Computed values

| Compound | Symmetry | System | Method | Remark | Heat of solution of gallium (references: bulk Ga, N2) [eV] |
|---|---|---|---|---|---|
| titanium mononitride | Fm-3m | Ga_N | PBEsol on r2SCAN geometries | not checked against measurements | 7.33 |